Calculated properties

We ran HSE06-D3//r2SCAN+rVV10 on H$_2$Se on fluorinated α-Al$_2$O$_3$(0001), bridging F density 15.3 × 10¹⁴ cm⁻² (molecular adsorption, coverage 0.73 nm⁻²) (remark: not checked against measurements) and found that its adsorption energy E$_{ads}$ (negative = exothermic) is -0.22 eV.